Computed values

crystal; space group; system; theory; remark; result
BaSnO3; R-3; neutral Va_Ba, relative to the pure elements, supercell of 40 atoms; MACE-MPA-0 (machine-learned potential); -; formation energy 4.94 eV
MgZn2F6 (10-10); P-31m; 8.8 Å thick film; r²SCAN; -; ionization potential 8.11 eV
RbMo3Se3 (0001); P63/m; 8.9 Å thick film; LDA; -; ionization potential 4.75 eV
ZrNi2Cu (100); I4/mmm; 7.6 Å thick film; BEEF-vdW; doubtful: it includes the strain energy of another functional's geometry; surface energy 1.93 J/m²